HSE06 gives a substitutional Ga impurity at the Al site paired with a substitutional Si impurity at the Al site in α-Al2O3 (space group R-3c, #167) (charge 0, spin 1/2, about C3 symmetry, nucleus: O with 1 Si at 1.81 Å and 2 Al at 1.83 to 1.88 Å, 2.36 Å from the atom with the most spin, mean of 3 alike) (remark: this charge is never the stable one) a net p spin on the atom (in its PAW sphere) of 0.022 electrons. HSE06 gives a substitutional Ti impurity at the Ge site in alpha-quartz GeO2 (charge +1, spin 1/2, about C1 symmetry, nucleus: O with 1 Ge at 1.85 Å and 1 Ti at 1.99 Å, with the most spin) (remark: a lower, rearranged state exists) a net p spin on the atom (in its PAW sphere) of 0.699 electrons.